Q: What does HSE give for a neutral missing In atom (VIn) (site 2 of 2) in Au12CuIn3 [Amm2, #38] (32-atom cell)?
A: The N(E) within ~0.4 eV of E_F is 0.262 states/eV per atom.

Q: What does GGA-PBEsol give for a neutral missing Zr atom (VZr) (site 2 of 2) in Zr2TiMoC4 [R3m, #160] (32-atom cell)?
A: The N(E) within ~0.4 eV of E_F is 0.356 states/eV per atom.